DFT results

| compound | symmetry | functional | formation energy from the elements [eV per atom] |
|---|---|---|---|
| Sr₂MgNpO₆ | P2₁/c | r²SCAN+U | -3.21 |
| MgInRhO₄ | P4₁22 | r2SCAN meta-GGA | -1.82 |
| Sr₃Mg₇Pt₄ | C2/m | r2SCAN meta-GGA | -0.67 |
| Sr₂GdWO₆ | C2/m | r²SCAN+U | -3.09 |
| AgIrS₂ | P6₃/mmc | r2SCAN meta-GGA | -0.39 |
| AuGa2Cl8 | C2/m | r²SCAN+rVV10 | -1.09 |
| Rh2AuSn | Fm-3m | r2SCAN meta-GGA | -0.24 |
| ScCo2Ge2 | I4/mmm | r2SCAN meta-GGA | -0.45 |
| Au₈Ge₂Bi | C2/m | r2SCAN meta-GGA | 0.10 |
| AcMnAsO₆ | P312 | r²SCAN+U | -2.40 |
| Cs₅SbS₄Br₂ | Amm2 | r²SCAN+rVV10 | -1.37 |
| Cm₂(CN₂)NCl | Cmmm | r2SCAN meta-GGA | -1.45 |
| Ca₃Ni₃Zn₈ | Immm | r2SCAN meta-GGA | -0.24 |
| Tb₃Ru₄Si₁₂ | Cmce | r2SCAN meta-GGA | -0.67 |
| Mg₂CrTiN₄ | P2/m | r2SCAN meta-GGA | -1.19 |
| NaRaSc(BO₃)₂ | R-3 | r2SCAN meta-GGA | -2.98 |
| NbPt₅Al | P4/mmm | r2SCAN meta-GGA | -0.79 |
| Li₂CrPaSe₄ | P2/m | r2SCAN meta-GGA | -1.32 |
| Ca₈Fe₃N₈ | C2/m | r2SCAN meta-GGA | -0.92 |
| Sc₂PtSi₂ | Immm | r2SCAN meta-GGA | -1.04 |
| Ti4Fe2O | Fd-3m | r2SCAN meta-GGA | -0.96 |
| CsCe₂(PO₄)₃ | R-3c | r2SCAN meta-GGA | -2.91 |
| NiAu₂Sb₆ | P-31m | r²SCAN+rVV10 | -0.03 |
| GdFe₂Si₂ | I4/mmm | r2SCAN meta-GGA | -0.55 |